We ran GGA-PBE on L12 Pt₃Sn (space group Pm-3m, cubic) and found that its lattice constant a is 4.060 Å, its density is 17.46 g/cm³ and its mean distance to the nearest neighbour is 2.871 Å. Measurements on it find a = 3.993 Å (ordered Cu3Au type).